First-principles data

With DFT-PBEsol, we obtain for molybdenum at an interstitial site in 4H-silicon carbide (space group P6_3mc, hexagonal) (4H phase, charge q = 0) (remark: from a small supercell, whose images affect the defect strongly; the force constants are rough) an on-site force constant of Mo along the softest direction of 25.2 eV/Å², an on-site force constant of Mo along the intermediate principal axis of 47.2 eV/Å² and a maximum principal value of the onsite force-constant tensor Φ_ii of the molybdenum atom of 47.2 eV/Å².